Calculated properties

| compound | space group | system | theory | two-signed thermoelectric power at T = 300 K [uV/K] |
|---|---|---|---|---|
| Bi2SbS3 | P-3m1 | temperature: 300, bands: hse06, doping: 20 | Boltzmann transport in two models of scattering (r²SCAN's bands fitted to HSE06's, with spin-orbit coupling) | 0.0 |
| CdHgTeSe | R3m, no. 160 | temperature: 300, bands: hse06, doping: 20 | Boltzmann transport in two models of scattering (r²SCAN's bands fitted to HSE06's, with spin-orbit coupling) | -45 |
| La5Ge3N | P6_3/mcm, no. 193 | temperature: 300, bands: hse06, doping: 20 | Boltzmann transport in two models of scattering (r²SCAN's bands fitted to HSE06's, with spin-orbit coupling) | 0.0 |
| Hg2SeS | I-42d, no. 122 | temperature: 300, bands: hse06, doping: 20 | Boltzmann transport in two models of scattering (r²SCAN's bands fitted to HSE06's, with spin-orbit coupling) | -47 |
| Ag3SbTe4 | I-42m, no. 121 | temperature: 300, bands: hse06, doping: 20 | Boltzmann transport in two models of scattering (r²SCAN's bands fitted to HSE06's, with spin-orbit coupling) | -19 |
| Ca2LaGeN | P4/mbm | temperature: 300, bands: hse06, doping: 20 | Boltzmann transport in two models of scattering (r²SCAN's bands fitted to HSE06's, with spin-orbit coupling) | 0.0 |